First-principles data

Mo(C₆H₆)* on a-Al₂O₃ (7.2 OH/nm², formed via Mo(C₆H₆)₂ → Mo(C₆H₆)* + C₆H₆), reaction Mo(C6H6)* + H2 → MoH(C6H6·H)*, at a gas pressure of 10 Pa, in a 1.11 nm² simulation cell by transition-state theory on rev-vdW-DF2//r2SCAN+rVV10 (remark: not checked against measurements; a lower path may exist; one patch of a glass that a learned potential made; the precursor's own reaction is doubtful; the product can fall back, so it assumes a further step that takes 1 s; the slab has a lower form; with estimated vibrations) -> log10 of net reaction events per site per second at 150 °C, disregarding competing reactions -14.1, log10 of net reaction events per site per second at 250 °C, disregarding competing reactions -13.5, log10 of net reaction events per site per second at 350 °C, disregarding competing reactions -13.2, log10 of net reaction events per site per second at 450 °C, disregarding competing reactions -12.9
Ni-doped m-Hf₀.₅Zr₀.₅O₂ (P21/c), 6.25 cat% Ni, with 3.12% compensating O vacancies, stress-free, Hf₁₅Zr₁₅Ni₂O₆₂ SQS supercell, one configuration by r2SCAN meta-GGA (remark: not checked against measurements) -> tr(ε∞)/3 4.65
gas-phase negative ion formation via e⁻ + AlFBr₂ → AlFBr⁻ + Br by PBE0-D3(BJ)//ωB97X-D3(BJ) (remark: not checked against measurements) -> minimum energy thermochemically required for the reaction at 0 K 1.94 eV
β-Ga₂O₃, H interstitial defect complexed with substitutional Mg on the Ga site (Hᵢ–Mg_Ga), charge 0, on the Ga site with 6 O at 1.94 to 2.07 Å, atom: O with 2 Ga at 1.80 to 1.91 Å and 1 Mg at 2.00 Å, 2.0 Å from the defect by r2SCAN meta-GGA -> O Bader charge q (ground state) -1.35 e, O Bader charge variation ΔQ with respect to the perfect lattice -0.05 e
amorphous In-Ga-Zn oxide (In:Ga:Zn = 2:1:3), O atom (bonded to 1 In and 2 Zn; to 1 In and 3 Zn without the defect; 3.40 Å from the defect) at interstitial H (charge -1; as a hydroxyl; nearest metals Zn at 2.5 Å, Zn at 2.6 Å, In at 2.7 Å, In at 2.9 Å and Zn at 2.9 Å) by LAK on r2SCAN geometries (remark: such values missed their lab check; a learned potential made the glass; it may ionize in a larger cell; metals trap two of the electrons, and in HSE06 such forms are almost never as stable as charge +1) -> ¹⁷O quadrupolar coupling constant C_Q 3.13 MHz
a-InGaO (In:Ga = 1:5), O atom (bonded to 3 Ga; 3.21 Å from the defect) at interstitial H (charge -1; as a hydroxyl; nearest metals Ga at 2.3 Å, Ga at 2.4 Å, In at 2.6 Å, Ga at 2.8 Å and Ga at 3.0 Å) by LAK on r2SCAN geometries (remark: such values missed their lab check; a learned potential made the glass; metals trap two of the electrons, and in HSE06 such forms are almost never as stable as charge +1) -> ¹⁷O quadrupolar coupling constant C_Q 4.09 MHz
Ti(NH₃)Br₄(a) → Ti(NH₂)Br₄(a) + H(a) on TiN(100)-N/Ti by RPBE//rev-vdW-DF2 (remark: this method puts whole depositions too far uphill) -> reaction energy E_rxn, non-interacting separate adsorbates 0.80 eV
H interstitial defect in amorphous InGaZnO₄, independent structural model 6 with 168 atoms by HSE06 + transition-state theory with r2SCAN prefactors (remark: a learned potential made the glass; the activation energy is too high, to judge by measurements) -> log10 of the defect diffusion coefficient in cm²/s for charge state +1 at 100 °C -19.9, log10 of the defect diffusion coefficient in cm²/s for charge state +1 at 200 °C -16.0, log10 of the defect diffusion coefficient in cm²/s for charge state +1 at 300 °C -13.5, log10 of the defect diffusion coefficient in cm²/s for charge state +1 at 400 °C -11.7
Si(001)-(2×1):H at an in-plane strain of −3.0%, reaction PH3(g) + H* → PH2* + H2(g) (exchange with a surface group; the two bonds swap partners) at a surface Si atom, 2.22 nm² surface cell by ωB97M-V//r2SCAN+rVV10 with a CCSD(T) cluster correction (remark: not checked against measurements) -> E_ads before reaction (negative = bound) -0.23 eV, reaction energy after desorption of the gaseous product, relative to the separated reactants -0.24 eV, reaction energy ΔE, separated reactants → adsorbed products (before desorption) -0.27 eV, energy of desorption of the gaseous product 0.03 eV
gaseous Ru(chd)(CO)3, name: tricarbonyl(1,3-cyclohexadiene)ruthenium by ωB97M-V//ωB97X-D3(BJ) -> energy of the optimised cation relative to the vertically ionised molecule -0.72 eV
Pt in place of one Ni atom in the top plane of the Ni-terminated δ-Ni2Si(100) surface, axes b < a < c by r2SCAN+rVV10 on rescaled rev-vdW-DF2 geometries (remark: the same calculation in rev-vdW-DF2 missed its lab check on pure metals; run without spin, though it may be magnetic) -> segregation energy relative to the equivalent site 4.4 Å below the surface (negative if this site is favored) -0.43 eV
gaseous ZnCl(Me-amd), Me-amd: N,N'-dimethylacetamidinato by PBE0-D3(BJ) -> Zn-Cl bond length (central atom to ligand) 2.107 angstrom, shortest centre–ligand Zn–N bond length 1.993 angstrom, longest Zn-N bond length, centre to ligand 1.998 angstrom, intrinsic atomic orbital (IAO) charge of the central Zn atom 1.37 e, Q_Bader of the central Zn 1.16 e
baddeleyite (O₂Zr), substitutional Os on the Zr site (Os_Zr), overall spin moment 0 μB when the defect charge is -2, 1 μB when it is -3, metastable arrangement when it is -2 by HISS (remark: a lower electronic state was found; one charge is never the lowest (negative U); from an extrapolated curve; such values missed their lab check) -> Franck–Condon relaxation energy in charge state -3 after a vertical transition from charge state -2 3.38 eV
HfSiO4 in I41/amd, Si on Hf's site, charge +2, spin 1, about C1 symmetry, nucleus: O with 1 Si at 1.57 Å and 1 Hf at 2.06 Å, 2.85 Å from the atom with the most spin by r2SCAN on HSE06 geometries (remark: a lower, rearranged state exists) -> e²qQ/h for ¹⁷O -2.55 MHz, spin density integrated over the atom's Voronoi cell 0.133 electrons
adsorbed CH₃CHCH₂ on the Mo–Si-terminated t-MoSi₂(110) surface (t = tetragonal) by RPBE//rev-vdW-DF2 (remark: the same calculation in rev-vdW-DF2 missed its lab check) -> adsorption energy E_ads (negative = bound) -0.16 eV, formation energy relative to CH₄(g) and H₂(g) 2.88 eV
Al₂Cu in No. 140, S interstitial defect (Sᵢ), S₂ partial pressure of 1 bar, provided no compound precipitates by PBEsol on rescaled r2SCAN geometries (remark: not checked against measurements; beyond the dilute limit, so only a formal value) -> log₁₀ solubility of S (S/host atomic ratio) at 100 °C -1.2
Al₂Sn₂Sr₃ in No. 71, structure optimized with r2SCAN, axes chosen so that c > b > a by r2SCAN meta-GGA -> vF (Fermi-surface average) 5.03 ×10⁵ m/s
reaction Pt(MeCp)(CH3)* → Pt(CH3)* + (MeCp)* on Pt(111) by optB88-vdW//rev-vdW-DF2 (remark: this method puts whole depositions too far uphill) -> reaction energy E_rxn, non-interacting separate adsorbates -0.07 eV
3C-CSi in No. 216, H interstitial defect complexed with a C vacancy defect (Hᵢ–v_C), 3C polytype, charge 0, spin 1/2, about C2v symmetry, nucleus: C with 4 Si at 1.88 to 1.89 Å, 4.7 Å from the atom with the most spin, mean of 2 alike by PBEsol on HSE06 geometries (remark: another electronic state than HSE06's) -> isotropic HFCC for ¹³C -0.22 MHz, ¹³C anisotropic hyperfine parameter b (A∥ = a + 2b) 0.00 MHz, spin density integrated over the atom's Voronoi cell 0.002 electrons
atomic La adsorbed on the Si-terminated (101) facet of LaSi₂ (structure type ThSi₂), ideal bulk termination by RPBE + transition-state theory with r2SCAN vibrations (remark: the same calculation in r2SCAN missed its lab check on pure metals' adatoms; its lowest form is Si vacancy plus Si adatom plus La adatom; a lower path may exist; a lower form of the defect may exist; another, rearranged cut of this plane is lower; this ideal face wouldn't be stable in equilibrium) -> log10 of the surface-defect hopping diffusivity in cm²/s at 300 °C, parallel to [010] -17.8
restructured pre-fluorinated rutile TiO₂(110) carrying terminal and bridge-bonded F, following adsorption of 5.2 HF molecules per nm², removal of one surface atom as H2O(g), 1.15 nm² surface cell by r2SCAN+rVV10 (remark: not checked against measurements; a rebuilt layer, which a real surface needn't reach; an upper bound; sensitive to the slab's thickness) -> ΔE_rem (minimum over sites found, any ligands supplied by the surface) 1.36 eV
the aqueous cleavage of the Si-O bond of Si(OH)3-OSiH3 (a cluster model of SiO2) by HF with H3PO4, 3 further explicit waters, etchant at 1 mol/L, its parts already together, associative path by ωB97M-V/SMD//B3LYP-D4 (remark: this method missed its lab check) -> electronic energy of the product complex relative to the isolated reactants -48.7 kJ/mol
amorphous In-Ga-Zn oxide (In:Ga:Zn = 1:3:6), Ga atom (neighbours O at 1.78, 1.80 and 1.85 Å; H at 1.78 Å; nearest metal Zn at 3.04 Å; 1.78 Å from the defect) at an O vacancy holding one H (charge -1; as H on metal; the missing O was bonded to 1 Ga and 3 Zn; nearest metals Ga at 1.8 Å, Zn at 1.9 Å, Zn at 2.2 Å, Zn at 2.6 Å and Zn at 3.3 Å) by LAK ΔSCF on r2SCAN geometries (remark: not checked against measurements; a learned potential made the glass; metals trap two of the electrons, and in HSE06 such forms are almost never as stable as charge +1; without the cell's charged background, about 0.2 eV higher per unit of positive charge) -> Ga 2p chemical shift in binding energy, referenced to the average of all Ga sites in the defect-free film 0.50 eV
gas-phase reaction [BH2Et]2 → 2 BH2Et by ωB97M(2)//PBE0-D3(BJ) (remark: not checked against measurements) -> enthalpy change of dissociation at 298 K 133.9 kJ/mol
Hf(OMe)4 adsorbed on diamond(100)-(2×1), with one H on each dimer atom, intact molecule, surface coverage 0.99 nm^-2 by r2SCAN+rVV10 (remark: not checked against measurements; counts from the monomer, though the vapour can be largely dimers) -> adsorption energy (negative if bound) -0.57 eV
c-CH₂CH₂CHCHCH₂CHCHCH on IrAl(110) with mixed Al/Ir termination by RPBE//rev-vdW-DF2 (remark: the same calculation in rev-vdW-DF2 missed its lab check) -> formation energy relative to CH₄(g) and H₂(g) 9.87 eV
the reaction Rh(acac)3(g) + 3/2 Si2H6(g) → Rh(s) + 3 SiH3OC(CH3)(CHC(CH3)(O))(g), acac: acetylacetonate by ωB97M(2) with measured sublimation enthalpies (remark: the same calculation in ωB97M-V missed its lab check) -> enthalpy change of the reaction at 298 K -1.72 eV
a-InGaO (In:Ga = 2:1), O atom (neighbours Ga at 1.86 Å (which has 4 O), In at 2.22 Å (5 O), In at 2.24 Å (6 O); 2.43 Å from the defect) at an O vacancy (charge +1; the missing O was bonded to 2 In and 2 Ga; nearest metals In at 1.8 Å, Ga at 2.0 Å, In at 2.3 Å, Ga at 2.8 Å and Ga at 3.4 Å) by r2SCAN meta-GGA (remark: a learned potential made the glass; it may ionize in a larger cell; this form is never the stable one in HSE06) -> atomic s spin population ρs in the PAW sphere 0.009 electrons, spin-up minus spin-down p occupancy of the atom's PAW sphere 0.048 electrons
the gas-phase dissociative ionization e⁻ + AlCl3(C2H4) → AlCl3⁺ + C2H4 + 2 e⁻ by r2SCAN-D4//ωB97X-D3(BJ) (remark: not checked against measurements) -> minimum energy thermochemically required for the reaction at 0 K 11.70 eV
B₂Ti in No. 191, Co diffusion by exchange with a vacancy, Ti-site species + V_Ti pair, chemical-potential range cut off by elemental precipitation or spontaneous vacancies, stability against other compounds not imposed by RPBE on r2SCAN geometries (remark: the same calculation in r2SCAN missed its lab check; may not be converged with the cell's size; diffusion in real samples may be far faster) -> Q with thermal equilibrium vacancies (Ti-rich limit) 9.56 eV, Q with thermal equilibrium vacancies (B-rich limit) 6.46 eV
IrCl(CO)₂* → IrCl(CO)* + CO* reaction on silicon-terminated IrSi(011) (axes b < a < c) by RPBE//rev-vdW-DF2 -> activation energy from the adsorbed reactant 0.77 eV
alpha-cristobalite SiO₂ (101) surface, single silanol coverage 4.9 /nm², reaction O-SiMe3* + AlCl3 → O-AlCl2* + SiMe3Cl (inhibitor's displacement; following O-H* + SiMe3(NMe2) → O-SiMe3* + HNMe2; the grafted Si is bonded to one O of the surface), 1.63 nm² surface cell by transition-state theory on ωB97M-V//r2SCAN+rVV10 with a CCSD(T) cluster correction (remark: not checked against measurements; a higher saddle may lie on the way; other bonds change too) -> log rate (base 10, s⁻¹ per free site) with the gas at 1 Torr as the initial state, at 400 °C 1.0, log10(k/s⁻¹) from the adsorbed state at 100 °C -7.1, log10(k/s⁻¹) from the adsorbed state at 200 °C -3.0, log10(k/s⁻¹) from the adsorbed state at 300 °C -0.4, log10(k/s⁻¹) from the adsorbed state at 400 °C 1.5